{"formula": "F⁻-induced scission of the Sn–O bond of SnF₃-OSi(OH)₃ (a model cluster for Sn silicate) in water", "case": "3 further explicit waters, etchant at 1 mol/L, a path on which the metal first binds the new group", "xc": "r2SCAN-D4/SMD//B3LYP-D4", "remark": "this method missed its lab check; the change with temperature is unreliable; rough, as its top isn't a saddle; the metal has fewer neighbors than in many solids, so may react far more easily than its film; the metal may hold too few waters; ωB97M-V's barriers on metals are below measured ones; forms with a further bridge, which can be much lower, were left out", "base-10 logarithm of the per-bond Eyring rate in s⁻¹ at 80 °C and an etchant concentration of 1 mol L⁻¹": 2.6}